Calculated properties

Q: What does r2SCAN give for Li4Ca(BO3)2 (space group Pnnm)?
A: The compression modulus is 86 GPa.

Task: estimate the r2SCAN result for VTcGa (space group P4/mmm, #123).
Answer: compression modulus 174 GPa

Q: What does r2SCAN give for CaMgF4 (space group P2/c)?
A: The compression modulus is 76 GPa.

Q: What does r2SCAN give for cubic Laves phase TiCo$_2$?
A: The compression modulus is 178 GPa.

Task: estimate the r2SCAN result for Rb$_2$CrF$_6$ (space group I4/mmm, #139).
Answer: compression modulus 21 GPa

Q: What does r2SCAN give for HfZrCN (space group R3m, #160)?
A: The compression modulus is 255 GPa.

Q: What does r2SCAN give for Mg$_2$ZnO$_3$ (space group Immm, #71)?
A: The compression modulus is 175 GPa.

Q: What does r2SCAN+rVV10 give for perovskite bismuth indate (space group Pna2$_1$, #33)?
A: The compression modulus is 111 GPa.

Task: estimate the r2SCAN+rVV10 result for chalcopyrite CuInSe2 (space group I-42d).
Answer: compression modulus 65 GPa
Measurements on CuInSe2 (I-42d) find a bulk modulus of 53.6 GPa (chalcopyrite).

Task: estimate the r2SCAN result for Ba$_2$HBr$_2$F (space group P4/nmm, #129).
Answer: compression modulus 36 GPa

Q: What does r2SCAN give for AgInSiS$_4$ (space group I-4, #82)?
A: The compression modulus is 38 GPa.

Task: estimate the r2SCAN result for CaScSb (space group I4/mmm, #139).
Answer: compression modulus 52 GPa